First-principles data

Formula  Symmetry  Theory  Remark  Mixing energy relative to NbPd2 and TiPd2 in the I4/mmm structure [meV atom⁻¹]
TiNb3Pd8  Immm  r2SCAN+SOC  doubtful: it includes the strain energy of another functional's geometry  -9.344
Ti3NbPd8  Immm, orthorhombic  r2SCAN+SOC  doubtful: it includes the strain energy of another functional's geometry  -8.385